crystal & space group & method & max. atomic moment [μ_B] & magnetization [T] & magnitude of the spin polarization at the Fermi level [%] & energy of the lowest non-ferromagnetic order relative to the ferromagnetic state [meV per magnetic atom] \\
\hline
Eu2MgAg & Amm2 & DFT-PBE & 6.91 & 0.00 & 0.0 & -1 \\